{"formula": "amorphous InGaZnO_x (In/Ga/Zn molar ratio 2/1/2)", "case": "In atom (neighbours O at 2.12, 2.13, 2.14, 2.17 and 2.17 Å; nearest metal Zn at 2.97 Å; 5.96 Å from the defect) at an O vacancy holding one H (charge 0; as H on metal; the missing O was bonded to 1 In and 3 Zn; nearest metals Zn at 1.8 Å, Zn at 2.3 Å, Zn at 2.3 Å, In at 3.1 Å and Zn at 3.6 Å)", "xc": "r²SCAN", "remark": "not checked against measurements; a learned potential made the glass; this method's Ga and In couplings were 30 to 70% too small in two measured radicals; the isotropic part lacks core polarization; this form is never the stable one in HSE06", "isotropic ¹¹⁵In hyperfine coupling [MHz]": 73.4, "principal ¹¹⁵In hyperfine value (smallest in size) [MHz]": 70.0, "principal ¹¹⁵In hyperfine value (middle in size) [MHz]": 70.8, "principal ¹¹⁵In hyperfine value (largest in size) [MHz]": 79.3}
{"formula": "amorphous In-Ga-Zn oxide (In:Ga:Zn = 5:1:6)", "case": "In atom (neighbours O at 2.18, 2.19, 2.20, 2.25 and 2.28 Å; H at 2.06 Å; nearest metal Zn at 2.90 Å; 2.06 Å from the defect) at an O vacancy holding one H (charge 0; as H on metal; the missing O was bonded to 2 In and 2 Zn; nearest metals Zn at 1.9 Å, In at 2.0 Å, In at 2.0 Å, Zn at 2.3 Å and Zn at 3.1 Å)", "xc": "LAK on r2SCAN geometries", "remark": "not checked against measurements; a learned potential made the glass; it may ionize in a larger cell; the isotropic part lacks core polarization; this form is never the stable one in HSE06", "isotropic ¹¹⁵In hyperfine coupling [MHz]": 161, "principal ¹¹⁵In hyperfine value (smallest in size) [MHz]": 150, "principal ¹¹⁵In hyperfine value (middle in size) [MHz]": 151, "principal ¹¹⁵In hyperfine value (largest in size) [MHz]": 181}
{"formula": "amorphous InGaZnO_x (In/Ga/Zn molar ratio 4/2/3)", "case": "In atom (neighbours O at 2.09, 2.10, 2.11, 2.13 and 2.21 Å; nearest metal Zn at 2.97 Å; 5.12 Å from the defect) at an O vacancy holding one H (charge 0; as H on metal; the missing O was bonded to 1 In, 1 Ga and 2 Zn; nearest metals Zn at 1.8 Å, Ga at 1.9 Å, Zn at 2.1 Å, In at 2.6 Å and Zn at 3.3 Å)", "xc": "r²SCAN", "remark": "not checked against measurements; a learned potential made the glass; it may ionize in a larger cell; this method's Ga and In couplings were 30 to 70% too small in two measured radicals; the isotropic part lacks core polarization; this form is never the stable one in HSE06", "isotropic ¹¹⁵In hyperfine coupling [MHz]": 244, "principal ¹¹⁵In hyperfine value (smallest in size) [MHz]": 242, "principal ¹¹⁵In hyperfine value (middle in size) [MHz]": 243, "principal ¹¹⁵In hyperfine value (largest in size) [MHz]": 248}
{"formula": "underdense amorphous InGaZnO4 of density 5.24 g/cm³", "case": "In atom (neighbours O at 2.07, 2.08, 2.14, 2.15 and 2.22 Å; nearest metal Zn at 2.98 Å; 6.47 Å from the defect) at an O vacancy holding one H (charge 0; as H on metal; the missing O was bonded to 2 Ga and 1 Zn; nearest metals Ga at 1.7 Å, Zn at 2.0 Å, Ga at 2.3 Å, Zn at 3.0 Å and Zn at 3.4 Å)", "xc": "HSE06 on r2SCAN geometries", "remark": "not checked against measurements; a learned potential made the glass; it may ionize in a larger cell; this method's Ga and In couplings were 30 to 70% too small in two measured radicals; the isotropic part lacks core polarization; this form is never the stable one in HSE06", "isotropic ¹¹⁵In hyperfine coupling [MHz]": 63.6, "principal ¹¹⁵In hyperfine value (smallest in size) [MHz]": 61.5, "principal ¹¹⁵In hyperfine value (middle in size) [MHz]": 62.1, "principal ¹¹⁵In hyperfine value (largest in size) [MHz]": 67.2}
{"formula": "a-InGaO (In:Ga = 1:1)", "case": "In atom (neighbours O at 2.06, 2.09, 2.10, 2.20 and 2.26 Å; nearest metal Ga at 3.08 Å; 4.66 Å from the defect) at an O vacancy (charge +1; the missing O was bonded to 1 In and 2 Ga; nearest metals Ga at 1.6 Å, In at 2.1 Å, Ga at 2.8 Å, In at 3.4 Å and Ga at 3.5 Å)", "xc": "LAK on r2SCAN geometries", "remark": "not checked against measurements; a learned potential made the glass; the isotropic part lacks core polarization", "isotropic ¹¹⁵In hyperfine coupling [MHz]": 124, "principal ¹¹⁵In hyperfine value (smallest in size) [MHz]": 121, "principal ¹¹⁵In hyperfine value (middle in size) [MHz]": 122, "principal ¹¹⁵In hyperfine value (largest in size) [MHz]": 130}
{"formula": "a-InGaO (In:Ga = 1:2)", "case": "In atom (neighbours O at 2.03, 2.19, 2.32, 2.34 and 2.37 Å; nearest metal Ga at 3.19 Å; 1.83 Å from the defect) at an O vacancy (charge +1; the missing O was bonded to 1 In and 2 Ga; nearest metals Ga at 1.6 Å, In at 1.8 Å, Ga at 2.6 Å, Ga at 3.3 Å and In at 3.4 Å)", "xc": "HSE06 on r2SCAN geometries", "remark": "not checked against measurements; a learned potential made the glass; this method's Ga and In couplings were 30 to 70% too small in two measured radicals; the isotropic part lacks core polarization; this form is never the stable one in HSE06", "isotropic ¹¹⁵In hyperfine coupling [MHz]": 1220, "principal ¹¹⁵In hyperfine value (smallest in size) [MHz]": 1160, "principal ¹¹⁵In hyperfine value (middle in size) [MHz]": 1165, "principal ¹¹⁵In hyperfine value (largest in size) [MHz]": 1335}
{"formula": "a-InGaO (In:Ga = 3:1)", "case": "In atom (neighbours O at 2.15, 2.18, 2.20, 2.21, 2.38 and 2.40 Å; nearest metal Ga at 3.11 Å; 4.97 Å from the defect) at an O vacancy with one H 2.6 Å away (charge 0; as H on metal; the missing O was bonded to 2 In and 1 Ga; the metals nearest to the vacant site are Ga at 1.9 Å, In at 2.3 Å, In at 2.3 Å, Ga at 3.0 Å and In at 3.4 Å)", "xc": "HSE06 on r2SCAN geometries", "remark": "not checked against measurements; a learned potential made the glass; this method's Ga and In couplings were 30 to 70% too small in two measured radicals; the isotropic part lacks core polarization; this form is never the stable one in HSE06", "isotropic ¹¹⁵In hyperfine coupling [MHz]": 37.4, "principal ¹¹⁵In hyperfine value (smallest in size) [MHz]": 36.2, "principal ¹¹⁵In hyperfine value (middle in size) [MHz]": 36.7, "principal ¹¹⁵In hyperfine value (largest in size) [MHz]": 39.1}
{"formula": "amorphous In-Zn oxide (In:Zn = 5:1)", "case": "In atom (neighbours O at 2.04, 2.06, 2.09 and 2.28 Å; nearest metal Zn at 3.19 Å; 1.94 Å from the defect) at an O vacancy with one H 2.3 Å away (charge 0; as H on metal; the missing O was bonded to 3 In; the metals nearest to the vacant site are In at 1.9 Å, In at 2.1 Å, In at 2.2 Å, In at 2.9 Å and In at 3.3 Å)", "xc": "r²SCAN", "remark": "not checked against measurements; a learned potential made the glass; it may ionize in a larger cell; this method's Ga and In couplings were 30 to 70% too small in two measured radicals; the isotropic part lacks core polarization; this form is never the stable one in HSE06", "isotropic ¹¹⁵In hyperfine coupling [MHz]": 1218, "principal ¹¹⁵In hyperfine value (smallest in size) [MHz]": 1170, "principal ¹¹⁵In hyperfine value (middle in size) [MHz]": 1174, "principal ¹¹⁵In hyperfine value (largest in size) [MHz]": 1310}
{"formula": "amorphous In-Ga-Zn oxide (In:Ga:Zn = 2:1:1)", "case": "In atom (neighbours O at 2.11, 2.17, 2.17, 2.18 and 2.21 Å; nearest metal Ga at 3.11 Å; 2.64 Å from the defect) at an O vacancy with one H 3.4 Å away (charge 0; as H on metal; the missing O was bonded to 3 In and 1 Zn; the metals nearest to the vacant site are Ga at 1.7 Å, In at 1.8 Å, In at 2.3 Å, Zn at 2.9 Å and In at 3.6 Å)", "xc": "r²SCAN", "remark": "not checked against measurements; a learned potential made the glass; this method's Ga and In couplings were 30 to 70% too small in two measured radicals; the isotropic part lacks core polarization; this form is never the stable one in HSE06", "isotropic ¹¹⁵In hyperfine coupling [MHz]": 135, "principal ¹¹⁵In hyperfine value (smallest in size) [MHz]": 131, "principal ¹¹⁵In hyperfine value (middle in size) [MHz]": 131, "principal ¹¹⁵In hyperfine value (largest in size) [MHz]": 143}
{"formula": "amorphous InGaZnO_x (In/Ga/Zn molar ratio 4/1/1)", "case": "In atom (neighbours O at 2.12, 2.14, 2.18, 2.21 and 2.25 Å; nearest metal In at 3.27 Å; 4.9 Å from the defect) at an O vacancy (charge +1; the missing O was bonded to 2 In, 1 Ga and 1 Zn; nearest metals Zn at 1.9 Å, Ga at 2.0 Å, In at 2.5 Å, In at 2.7 Å and Ga at 3.2 Å)", "xc": "r²SCAN", "remark": "not checked against measurements; a learned potential made the glass; the structure isn't a minimum in HSE06; this method's Ga and In couplings were 30 to 70% too small in two measured radicals; the isotropic part lacks core polarization; this form is never the stable one in HSE06", "isotropic ¹¹⁵In hyperfine coupling [MHz]": 42.3, "principal ¹¹⁵In hyperfine value (smallest in size) [MHz]": 40.2, "principal ¹¹⁵In hyperfine value (middle in size) [MHz]": 40.3, "principal ¹¹⁵In hyperfine value (largest in size) [MHz]": 46.5}
{"formula": "amorphous In-Ga-Zn oxide (In:Ga:Zn = 5:1:3)", "case": "In atom (neighbours O at 2.15, 2.16, 2.16, 2.19 and 2.21 Å; nearest metal In at 3.25 Å; 4.23 Å from the defect) at an O vacancy holding one H (charge 0; as H on metal; the missing O was bonded to 2 In and 2 Zn; nearest metals Zn at 2.0 Å, In at 2.1 Å, In at 2.1 Å, Zn at 3.2 Å and Zn at 3.5 Å)", "xc": "LAK on r2SCAN geometries", "remark": "not checked against measurements; a learned potential made the glass; it may ionize in a larger cell; the isotropic part lacks core polarization; this form is never the stable one in HSE06", "isotropic ¹¹⁵In hyperfine coupling [MHz]": 37.4, "principal ¹¹⁵In hyperfine value (smallest in size) [MHz]": 37.1, "principal ¹¹⁵In hyperfine value (middle in size) [MHz]": 37.2, "principal ¹¹⁵In hyperfine value (largest in size) [MHz]": 37.8}
{"formula": "amorphous InGaZnO_x (In/Ga/Zn molar ratio 1/1/2)", "case": "In atom (neighbours O at 2.02, 2.05, 2.12 and 2.15 Å; nearest metal Zn at 3.14 Å; 3.97 Å from the defect) at an O vacancy with one H 2.2 Å away (charge 0; as H on metal; the missing O was bonded to 2 Ga and 1 Zn; the metals nearest to the vacant site are Ga at 1.9 Å, Zn at 2.5 Å, Ga at 2.7 Å, Zn at 3.1 Å and Zn at 3.2 Å)", "xc": "LAK on r2SCAN geometries", "remark": "not checked against measurements; a learned potential made the glass; the isotropic part lacks core polarization; this form is never the stable one in HSE06", "isotropic ¹¹⁵In hyperfine coupling [MHz]": 33.0, "principal ¹¹⁵In hyperfine value (smallest in size) [MHz]": 31.2, "principal ¹¹⁵In hyperfine value (middle in size) [MHz]": 31.9, "principal ¹¹⁵In hyperfine value (largest in size) [MHz]": 35.9}
{"formula": "amorphous InGaZnO_x (In/Ga/Zn molar ratio 1/2/1)", "case": "In atom (neighbours O at 2.09, 2.14, 2.14 and 2.14 Å; nearest metal Ga at 3.13 Å; 1.73 Å from the defect) with the most spin in its sphere at an O vacancy with one H 3.7 Å away (charge 0; as H on metal; the missing O was bonded to 1 In and 2 Ga; the metals nearest to the vacant site are In at 1.7 Å, Ga at 1.8 Å, In at 2.7 Å, Ga at 2.8 Å and Ga at 3.2 Å)", "xc": "LAK on r2SCAN geometries", "remark": "not checked against measurements; a learned potential made the glass; it may ionize in a larger cell; the isotropic part lacks core polarization; this form is never the stable one in HSE06", "isotropic ¹¹⁵In hyperfine coupling [MHz]": 2169, "principal ¹¹⁵In hyperfine value (smallest in size) [MHz]": 2104, "principal ¹¹⁵In hyperfine value (middle in size) [MHz]": 2107, "principal ¹¹⁵In hyperfine value (largest in size) [MHz]": 2297}